Calculated properties

When Be1 Cd5 S1 Se5 (P3m1, trigonal) is calculated with PBEsol, the volume is 26 Å³ per atom.

When YCo2P2 (P4/nmm) is calculated with PBEsol, the volume is 13 Å³ per atom.

We ran r²SCAN on the ytterbium platinum arsenide YbPtAs (P6̄2m, hexagonal) (at p = 6 GPa) and found that its volume is 18 Å³ per atom.

We ran Stillinger-Weber (force field) on Cd2Hg2ZnSe5 (I-4m2) (-2% uniaxial strain along [001]) and found that its volume is 27 Å³ per atom.